Computed values

compound; space group; system; method; remark; result
the reaction Al(CH3)2Cl* → Al(CH3)2* + Cl* on Al/Ni-terminated NiAl(110) precovered with 7.5 CH3 per nm²; -; 0.94 nm² cell; r2SCAN+rVV10//rev-vdW-DF2; "the same calculation in rev-vdW-DF2 missed its lab check on clean surfaces' barriers; an adsorbed state may be short-lived; the layer has a lower arrangement that the search missed; the barrier may be far too high, as the path may not begin at the reactant's lowest pose; the layer rearranges into a higher form than its reference, and a lower one may exist"; activation barrier from the adsorbed reactant 0.79 eV
the reaction Ir(EtCp)(cod)* → Ir(cyclo[C(CHCH3)CHCHCHCH])(cod)* + H* on Ir(111) precovered with 3.7 CO per nm²; -; 1.61 nm² cell, cod: 1,5-cyclooctadiene; harmonic transition-state theory on r2SCAN+rVV10//rev-vdW-DF2; "the same calculation in rev-vdW-DF2 missed its lab check on clean surfaces' barriers; may be too fast, as any rise to the separated fragments isn't counted"; "log10 of the forward rate constant in s⁻¹ (200 °C) 7.4; log10 of the forward rate constant in s⁻¹ (300 °C) 8.4; log10 of the forward rate constant in s⁻¹ (400 °C) 9.1"
Os; P63/mmc; free-standing 1.08 nm thick (0001) film, 5 atomic layers, with 7.7 H atoms/nm² adsorbed in an ordered layer on the top face; RPBE on rescaled r2SCAN geometries; -; density of states at the Fermi level (per atom of the conductor) 1.11 states/(eV atom)
ScF3(100) at its fivefold site; -; ligand transfer F* + SiCl3(CH3) → Cl* + SiFCl2(CH3), which hands Cl to a top Sc atom (originally bonded to 5 F), 1.62 nm² cell; HSE06-D3(BJ)//r2SCAN+rVV10; not checked against measurements; "adsorption energy before reaction (negative if bound) -0.83 eV; reaction energy (from the separated reactants to the separated products) -0.38 eV; reaction energy (from the separated reactants to the adsorbed products, before desorption) -0.90 eV; desorption energy of the gaseous product 0.53 eV"
the reaction CH3CCH* → CH2CCH* + H* on Rh(100); -; -; harmonic transition-state theory on rev-vdW-DF2; this method missed its lab check on barriers; "log10 of the forward rate constant in s⁻¹ (200 °C) 7.8; log10 of the forward rate constant in s⁻¹ (300 °C) 8.6; log10 of the forward rate constant in s⁻¹ (400 °C) 9.1; log10 of the backward rate constant in s⁻¹ (300 °C, per site at unit coverages) 8.1; log10 of the reaction probability per collision from the gas (300 °C) 0.0"
RuH(O)F3···GeH3F product complex formed by gas-phase ligand exchange between RuOF4 and GeH4; -; spin multiplicity 1; ωB97X-V; -; "Ru-F distance (bond that the reaction breaks) 2.43 Å; Ru-F Mayer bond order (bond that the reaction breaks) 0.20; Ge-H distance (bond that the reaction breaks) 3.95 Å; Ge-H Mayer bond order (bond that the reaction breaks) 0.00; Ru-H distance (bond that the reaction forms) 1.56 Å; Ru-H Mayer bond order (bond that the reaction forms) 0.88"
O vacancy with added H and OH near the interface of SiO2 on Si(001) (model 3); -; d_int = 0.4 Å (in a-SiO2, from interface #1); TASK; "one site in one model; one charge is only metastable; a lower structure may be missing; its depth differs with its charge; the same calculation in HSE06 missed its lab check"; transition level above valence band of Si (+2/0) -0.98 eV
incoming I atom adsorbed on Ru(0001) with 9.8 O per nm² already on the surface; -; slab area 1.02 × 10⁻¹⁴ cm² per cell; optB88-vdW//rev-vdW-DF2; the same calculation in rev-vdW-DF2 missed its lab check on clean surfaces; "adsorption energy (negative if bound) -2.86 eV; change in adsorption energy from the clean surface (positive if weaker) 0.75 eV"
α-cristobalite SiO2(101) slab bearing 4.9 single silanols (≡Si-OH) per square nanometer of surface; -; "band of the Hf-N stretch of NH bonded to Hf and N (mixed with the motion of the slab's own bonds; one mode per cell) at the reacting site after the step O-HfCl3* + Me2NNH2 → O-HfCl2(NHNMe2)* + HCl (earlier: HfCl4 binds at O-H and loses Cl as HCl), computational cell 1.6 nm² in area"; DFT (PBEsol); "not checked against measurements; the product may have lower forms; less sure, as it couples to atoms that were held"; infrared intensity (per cell, field normal to the surface) 16 km/mol
beta-Si3N4; -; P atom occupying a Si lattice site adjacent to a vacancy on the N sublattice, N site, CN = 3 (Si), d_avg = 1.74 Å, M = 0 μB (q = 0), 1 μB (q = -1); DD-r2SCAN; one charge is never the lowest (negative U); "transition level above valence band (0/-1) 4.84 eV; transition level below conduction band (0/-1) 2.11 eV"
m-HfO2; -; Y atom occupying a Hf lattice site adjacent to interstitial H, lowest-energy configuration for each charge state; hybrid DFT (HSE06); not checked against measurements; "relaxation volume (charge +1, Fermi level at the valence band top) 7.3 Å³; relaxation volume (charge +1, Fermi level at the conduction band bottom) 7.4 Å³"
Si3N4 on the polar planes of GaN; -; "N atom (bonded to 3 Si at 1.71 to 1.83 Å; 4.8 Å from the defect's centre; 5.3 Å into the amorphous Si3N4 from the interface at the N face (000-1) of GaN) at an N vacancy (charge -1; 5.1 Å into the amorphous Si3N4 from the interface at the Ga face (0001) of GaN) in a stack"; HSE06 ΔSCF; "atoms' shifts narrowly missed their lab check; one small model of the interface; includes a wider rearrangement of the stack; atoms move off their sites; a lower structure may be missing; includes this model's interface dipole"; core-level N 1s binding-energy shift (relative to the mean line inside the GaN without the defect) -0.36 eV
amorphous indium zinc oxide with an atomic In:Zn ratio of 1:1; -; "In atom (bonded to 6 O; to 5 O without the defect; 3.18 Å from the defect) at interstitial H (charge -1; as a hydroxyl; nearest metals In at 2.6 Å, In at 2.7 Å, In at 3.2 Å, In at 3.2 Å and In at 3.4 Å)"; DFT (r2SCAN); "not checked against measurements; a learned potential made the glass; it may ionize in a larger cell; metals trap two of the electrons, and in HSE06 such forms are almost never as stable as charge +1; without the cell's charged background, about 0.2 eV higher per unit of positive charge; with the core hole its sign may differ"; "initial-state In 1s binding-energy shift (relative to its element's mean in the defect-free film) 0.39 eV; initial-state In 1s binding-energy shift (relative to the same atom without the defect) 0.04 eV"
amorphous indium zinc oxide with an atomic In:Zn ratio of 2:1; -; "O atom (of a hydroxyl; neighbours Zn at 2.11 Å (which has 4 O), In at 2.35 Å (6 O), In at 2.44 Å (6 O); H at 0.972 Å; 0.97 Å from the defect) at interstitial H (charge +1; as a hydroxyl; nearest metals Zn at 2.4 Å, In at 2.8 Å, In at 2.8 Å, In at 2.9 Å and In at 3.2 Å)"; DFT (r2SCAN); "such values missed their lab check; a learned potential made the glass"; "quadrupole coupling C_Q of ¹⁷O -6.18 MHz; field-gradient asymmetry η 0.22"
an Al vacancy near the interface of Si3N4 on the polar faces of Al0.25Ga0.75N; -; 1.4 Å into the Al0.25Ga0.75N from interface 2, the N face, (000-1), of Al0.25Ga0.75N against Si3N4, at a site bonded to 4 N; hybrid DFT (HSE06); "one site in one model; includes a wider rearrangement of the stack; not converged with the cell's size; this method missed its lab check; includes rebonding"; "vertical level above valence band of Al0.25Ga0.75N (charge -1 to -2) 3.76 eV; relaxation energy after the vertical transition (charge -1 to -2) 1.71 eV; mass-weighted displacement ΔQ between the charge states (-1/-2) 18.2 amu^½ Å"
a-InGaZnO4 surface at a coverage of 6.9 OH/nm²; -; band of the Ga-O stretch of OH bonded to Ga (one mode per cell) at the reacting site before the step O-H* + O-SiH2(NEt2)* → (O)2SiH2* + HNEt2 (earlier: SiH2(NEt2)2 binds at O-H and loses NEt2 as HNEt2), computational cell 1.2 nm² in area; DFT (PBEsol); "such values missed their lab check in r2SCAN+rVV10; one small patch, and a learned potential made the glass"; harmonic wavenumber 587 cm-1
F-Si(100) surface (2×1, 1 F on each dimer atom); -; "etch step F2(g) → F (on a further Si) + F (on the site's neighbour Si), with the surface's P-Si and Si-Si parted (the first reaction of F2 near the Si-Si back bond of (*Si)2(*SiF)SiF; doped with P; P in place of a subsurface Si, two bonds from the site), simulation box with 1.18 nm² in-plane area"; r2SCAN+rVV10; for very heavy doping, and the dopant's effect is uncertain by about 0.1 eV; change in the cell's outward dipole (with the products adsorbed, from the surface before the step) -0.11 e Å
Si dangling bond (backed by two C and one O) with added H near the interface of SiO2 on 3C-SiC(001); -; 0.8 Å into the 3C-SiC from interface 1; hybrid DFT (HSE06); "one site in one model; a lower structure may be missing; this method missed its lab check"; passivation reaction energy (negative if exothermic) exchanging atoms with H2 molecules (Fermi level at mid-gap of 3C-SiC) -0.54 eV
Ga2O3 in the amorphous phase; -; "Ga atom (bonded to 4 O; 3.63 Å from the defect) at an O vacancy holding one H (charge -1; as H on metal; the missing O was bonded to 3 Ga; nearest metals Ga at 1.5 Å, Ga at 1.8 Å, Ga at 2.2 Å, Ga at 3.3 Å and Ga at 3.4 Å)"; LAK on r2SCAN geometries; "such values missed their lab check; a learned potential made the glass; metals trap two of the electrons"; quadrupole coupling C_Q of ⁷¹Ga -16.7 MHz
α-Al2O3; R-3c, No. 167; N atom occupying an O lattice site adjacent to an Y atom occupying an Al lattice site, charge 0, spin 1/2, about C1 symmetry, nucleus: O with 3 Al at 1.81 to 1.96 Å and 1 Y at 2.06 Å, 4.22 Å from the atom with the most spin; hybrid DFT (HSE06); -; net p spin on the atom (in its PAW sphere) 0.012 electrons
clean TiN(100); -; ordered monolayer of the alcohol C8H18O (R-OH → RO* + ½ H2, R = octyl), 4.48 × 10¹⁴ molecules/cm², 2 per cell; rev-vdW-DF2; not checked against measurements; "reaction energy per molecule (from the uncoated surface and the gas, negative if favourable) -1.87 eV; reaction energy per area (from the uncoated surface and the gas, negative if favourable) -8.4 eV/nm²; work function of the uncoated surface 3.19 eV"
substitutionally W-doped Zn2SnO4 (P4122) (12.5% of Sn sites, 1.5×10²¹ cm⁻³); -; regularly spaced neutral dopants, constrained to the pristine r2SCAN cell, no SO coupling; HSE06 on r2SCAN geometries; not checked against measurements; "band velocity relative to the undoped band's (corrected for the array's band folding, conduction band, at the level that one electron per dopant would reach) 0.94; spectral weight kept by the unfolded band (conduction band, at the level that one electron per dopant would reach) 90 %; share of the band on W (conduction band, at the level that one electron per dopant would reach) 3.6 %; share of the band on the replaced atom before doping (conduction band, at the level that one electron per dopant would reach) 3.0 %"
N/W(211) (single adatom); -; -; transition-state theory on PBEsol; the same calculation in r2SCAN+rVV10 missed its lab check on barriers; "rate per path of hopping in the second easiest direction (25 °C) 2.4e-07 s⁻¹; rate per path of hopping in the second easiest direction (100 °C) 0.0021 s⁻¹; rate per path of hopping in the second easiest direction (250 °C) 63 s⁻¹; rate per path of hopping in the second easiest direction (400 °C) 20000 s⁻¹"
TaSi2 (tantalum silicide); P6_222, No. 180; free-standing 0.45 nm diameter [10-10] nanowire, 9-atom Ta3Si6 repeat unit; DFT (r2SCAN); -; "share of the bulk's bonds lost in the ideal cut (bonds of up to 3.13 Å) 53 %; share of undercoordinated atoms in the ideal cut 100 %"